According to PBEsol, Si: the Si(001) surface with 1 Ge, 1 O, 1 Si and 3 H added, structure 4da60a has an energy referenced to the starting point of -3.64 eV.